Simulation summary

Q: What does r2SCAN give for La2MgAl (Imm2)?
A: The Mg-site V_zz is 0.49 ×10²¹ V/m², the electric field gradient asymmetry η at the magnesium nucleus is 0.42, the magnitude of the Mg quadrupole coupling constant is 2.36 MHz, the max. NQR freq. (Mg) is 0.686 MHz, the Al-site V_zz is -1.44 ×10²¹ V/m² and the electric field gradient asymmetry η at the aluminum nucleus is 0.75.

Q: What does r2SCAN give for HfRhZn3 (P21/m)?
A: The width of the hyperbolic region is 0.00 eV and the average interband contribution to Im(ε) in the 800–2500 nm range is 35.

Task: estimate the HSE06 result for orthorhombic Cu1 Pu2 Rb1 S4 (Cmcm).
Answer: calculated band gap E_g 1.52 eV

Task: estimate the r²SCAN shifted to the HSE06 gap result for orthorhombic Cu1 Er2 K1 Se4 (Cmcm).
Answer: RI at 589 nm (along a) 2.71, refractive index n_b at 589 nm 2.62 and index of refraction along c at a wavelength of 589 nm 2.75

Task: estimate the r2SCAN result for hexagonal Ag3 Au3 Zn10 (P-62m).
Answer: ⟨q_Bader⟩(Ag) -0.32 e, ⟨q_Bader⟩(Au) -0.92 e and ⟨q_Bader⟩(Zn) 0.37 e

Q: What does r²SCAN+rVV10 give for Ta2PdSe2S4 (C2/m)?
A: The DOS at E_F is 0.050 per eV per atom.

Q: What does r²SCAN+rVV10 give for orthorhombic Cs2 Te5 (Cmcm)?
A: The splitting of the top two valence bands is 0.20 eV.

Q: What does r2SCAN give for orthorhombic Ca1 Ge4 La1 Ni2 (Amm2)?
A: The electron occupation of the 4s subshell per germanium atom is 1.4, the centroid of the occupied Ge 4s PDOS (E_F = 0) is -8.79 eV, the electron occupation of the 4p subshell per germanium atom is 3.0 and the centroid of the occupied Ge 4p PDOS (E_F = 0) is -3.09 eV.